Simulation summary

[PBEsol] RaPbTeO6 [P312], (11-20) surface plane, film thickness 8.3 Å: computed min. direct gap = 1.351 eV
[r²SCAN+D3(BJ)] RbKSe5 [Cm], (010) surface plane, film thickness 12.6 Å: electron affinity = 3.44 eV
[HISS] MoBiF6 [R-3], (10-10) surface plane, film thickness 4.9 Å: magnetic moment per atom = 0.38 μ_B/atom
[OFR2] Sc2InAl3N6 [Pmm2], Hg substituting for Al (site 3 of 3), 1 in 12 (remark: doubtful: it includes the strain energy of another functional's geometry): substitutional energy = 6.89 eV